* Al$_7$BSb$_8$ (Imm2, No. 44): LAK electron effective mass 0.20 electron masses
* Hg$_3$Cd$_5$O$_8$ (P1, No. 1): r²SCAN+D3(BJ) electron effective mass 1.41 electron masses